Calculated properties

CaNi₄Zn in Cmmm, #65; r²SCAN; bulk modulus 127 GPa
Ge4TeSe3 in Pmn21, Sb on Te's site; the study of a defect (r2SCAN+rVV10, against HSE06's band edges); defect's formation energy in mid-gap, under the growth that favours it 0.47 eV; defect's formation energy in mid-gap on its cheapest site, under the growth that favours it 0.47 eV
Mn3Pt in P63/mmc; r²SCAN; magnetic moment 0.92 μB/atom
NaAcS₂ in R-3m, #166, elements: metals; r²SCAN; energy of the cheapest swap of two unlike atoms 0.60 eV